{"formula": "Ti2TaCo6Pt3", "sg": "Pmm2, No. 25", "xc": "PET-OMat-S (machine-learned potential)", "enthalpy of formation [eV per atom]": -0.5}
{"formula": "GeSi2O6", "sg": "C222", "case": "-3% biaxial strain in the (001) plane", "xc": "PBEsol", "volume [Å3/atom]": 14}
{"formula": "Hg4Zn4S5Se3", "sg": "Cm, No. 8", "xc": "PBEsol", "volume [Å3/atom]": 23}
{"formula": "Co3Cu", "sg": "P-6m2, No. 187", "xc": "EAM (force field)", "lowest zone-center optical phonon frequency (negative if imaginary) [1/cm]": 88.38}
{"formula": "YInN2", "sg": "R-3m, No. 166", "xc": "PBEsol", "volume [Å3/atom]": 13}
{"formula": "hcp cadmium metal", "case": "-4.5% biaxial strain in the (0001) plane", "xc": "r²SCAN", "mean in-plane stress (negative in compression) [GPa]": -9.152}
{"formula": "HfSiC2", "sg": "P3m1, No. 156", "case": "+3% biaxial strain in the (0001) plane, other dimensions held", "xc": "WC", "effective mass of electrons [m_e]": 0.59}
{"formula": "Al3B5N8", "sg": "Imm2, No. 44", "xc": "r²SCAN", "effective mass of electrons [m_e]": 0.58}